First-principles data

## orthorhombic SiI3At [Pmn21, No. 31]
HSE06+D3 results
electron effective mass: 1.69 m_e

## trigonal Mo2ZrO8 [P-3m1, No. 164], at 3 GPa
LDA results
orientationally averaged effective hole mass (harmonic average): 2.237 m_e

## tetragonal ZnPd3Sc2Si4 [P-4m2, No. 115]
MACE-MPA-0 (machine-learned potential) results
softest optical mode frequency at q = 0 (negative if unstable): 67.98 cm⁻¹

## tetragonal PdPt5Ta4 [P4/mmm, No. 123], on the lattice of V4Pt5Pd
LDA results
computed E_gap: 0.00 eV

## tetragonal Al4GaIr5 [P4/mmm, No. 123], +4.5% shear strain between [110] and [001]
optB86b-vdW results
electronic density of states near the Fermi level (within about 0.2 eV): 0.309 states/eV per atom

## NbMo2Se2Te4 [P3m1]
vdW-DF-cx results
V/N: 24.7 Å3/atom

## Cs2InBiI6 [R3]
mBEEF results
remark: doubtful: it includes the strain energy of another functional's geometry
ΔHf: -1.12 eV/atom

## tetragonal AuV [P4/mmm, No. 123]
WC results
total magnetic moment per atom: 0.00 μB per atom

## rhombohedral AlCo6 [R-3, No. 148]
GGA-PBEsol results
V/N: 10.9 Å3/atom

## cubic CrH3 [Pm-3m, No. 221]
LDA+SOC results
total magnetic moment per atom: 0.42 μB per atom

## SiTe2 [I4/mcm], at 3 GPa
MACE-MPA-0 (machine-learned potential) results
V/N: 24.8 Å3/atom

## monoclinic InRuO4 [P21/c, No. 14]
PBEsol+DMFT results
max. long-lived d moment (PM state): 2.288 μB
largest instantaneous d-shell moment m_inst: 2.628 μB

## orthorhombic InAg2F5 [Cmcm, No. 63], +0.5% biaxial strain in the (010) plane
evGW0@r²SCAN results
computed E_gap: 4.28 eV

## ZnPb2SnS4 [C2/m]
r²SCAN results
remark: doubtful: it relaxed to a cell whose proportions differ from the given one's by over 8%; without LO-TO splitting
ω_max(Γ): 384 cm⁻¹

## hexagonal ZnAuPt2Ba4 [P-6m2, No. 187]
HSE results
remark: doubtful: it includes the strain energy of another functional's geometry
ΔHf: -0.64 eV/atom

## cubic PdCs2F6 [Fm-3m, No. 225], on the lattice of Fr2PdF6
SCAN+rVV10 results
electron effective mass: 3.18 m_e

## trigonal InCuRbF6 [P-31m, No. 162]
HSE results
remark: doubtful: the run may have ended in a false, metastable or unconverged electronic or spin state
maximum site-projected spin moment: 0.882 μB

## monoclinic VZr2HfTe8 [P2/m, No. 10]
optB88-vdW results
total magnetic moment per atom: 0.12 μB per atom

## rhombohedral Al3GaInP5 [R3m, No. 160], +3.6% biaxial strain in the (0001) plane, other dimensions held
GGA-PBEsol results
electron effective mass: 0.14 m_e

## triclinic C5H13N3O3 [P-1, No. 2], +2% biaxial strain in the (001) plane
r²SCAN+D3(BJ) results
distance from C to its farthest first-shell neighbor: 1.317 Å
strain component in the direction normal to (001): -1.321 %

## hexagonal OsO2F4 [P61, No. 169], +0.5% biaxial strain in the (0001) plane
r²SCAN+D3(BJ) results
a: 4.925 Å
unit cell dimension c: 27.11 Å
calculated density: 5.219 g cm⁻³
average nearest-neighbor distance ⟨dNN⟩: 1.792 Å
shortest bond length from Os to its first coordination sphere: 1.680 Å
distance from Os to its farthest first-shell neighbor: 1.910 Å

## Hg2Cd5S7 [I-4m2]
HSE results
ΔHf: -0.63 eV/atom

## tetragonal Hf2GaRbO6 [P4/mmm, No. 123], +1.5% biaxial strain in the (110) plane
r²SCAN results
strain component in the direction normal to (110): -0.834 %

## hexagonal Pt3W [P63/mmc, No. 194]
r²SCAN results
calculated density: 20.83 g cm⁻³
average nearest-neighbor distance ⟨dNN⟩: 2.703 Å
a: 5.532 Å
unit cell dimension c: 4.627 Å
mean Pt-site bond distance (CN = 12): 2.793 Å